Computed values

TiPdZnIn (F-43m) | PET-OMat-S (machine-learned potential) (remark: without LO-TO splitting) | top zone-centre optical mode 183 cm^-1
tetragonal Ba4Zn (I4/mmm, #139) | PET-OMAD-S (machine-learned potential) (remark: without LO-TO splitting) | top zone-centre optical mode 98 cm^-1